Y4STe5 (C2/m) was studied in MACE-MPA-0 (machine-learned potential), where its shear modulus (Hill average) equals 17.40 GPa, its Young's modulus (Hill average) equals 43.63 GPa, its Poisson's ratio (Hill average) equals 0.254, its longitudinal speed of sound in a polycrystal equals 3.221 km/s, its transverse speed of sound in a polycrystal equals 1.851 km/s and its elastic Debye temperature equals 189.8 K.